Simulation summary

Cs₂LiMnH₆ (space group P3̄), neutral interstitial He (Heᵢ), 30-atom supercell by r2SCAN -> cell spin magnetic moment 6 μB, highest spin moment of any atom 2.081 μB
tetragonal SrCuO₂, Mo-on-Sr substitution (Mo_Sr), sublattice concentration 1/8 by r²SCAN+D3(BJ) (remark: doubtful) -> cell spin magnetic moment 2.029 μB
CsLiFeS₂ (space group Cmme), As-on-S substitution (As_S), sublattice concentration 1/12 by PBEsol -> cell spin magnetic moment 20.96 μB, highest spin moment of any atom 3.145 μB
lead(II,IV) oxide (space group Pbam), Tl-on-Pb substitution (Tl_Pb) (site 1 of 2), dopant: Tl, 16.7% by PBEsol (remark: doubtful) -> cell spin magnetic moment 0.132 μB, highest spin moment of any atom 0.012 μB
MgC2 (space group P42/mnm), Rh substituting for Mg, 1 in 16 by PBEsol -> cell spin magnetic moment 0.996 μB, highest spin moment of any atom 0.705 μB
zircon-type yttrium orthovanadate, Dy-on-Y substitution (Dy_Y), sublattice concentration 1/6 by PBEsol -> cell spin magnetic moment 5 μB, highest spin moment of any atom 4.865 μB
lithium tetracyanoborate (space group P4̄3m), Ge-on-B substitution (Ge_B), sublattice concentration 1/4 by LDA -> cell spin magnetic moment 0.999 μB, highest spin moment of any atom 0.053 μB
Y3RuO6 (space group R-3), neutral Y-on-Ru antisite (site 1 of 2), 40-atom cell by PBEsol -> cell spin magnetic moment 3 μB, highest spin moment of any atom 0.896 μB